At the r²SCAN level, orthorhombic Lu₂O₅Zr (Cmcm) shows a r2SCAN electronic dielectric constant of 3.70.
According to r²SCAN, rhombohedral S₆Sb₃Sc (R3̄) has a r2SCAN electronic dielectric constant of 9.00.
At the r²SCAN level, monoclinic LaNb₇O₁₂ (P2₁/c) shows a r2SCAN electronic dielectric constant of 9.87.
At the r²SCAN level, triclinic O₁₂Ti₃Y₄ (P1̄) shows a r2SCAN electronic dielectric constant of 4.92.
At the r²SCAN level, Ca2PbSi3O9 (P-1) shows a r2SCAN electronic dielectric constant of 3.14.
According to r²SCAN, rhombohedral H₄SeTb₂ (R3̄m) has a r2SCAN electronic dielectric constant of 7.35.
According to r²SCAN, CsIOF4 (Pnma) has a r2SCAN electronic dielectric constant of 2.32.
At the r²SCAN level, high-temperature BaO₃Si shows a r2SCAN electronic dielectric constant of 2.84.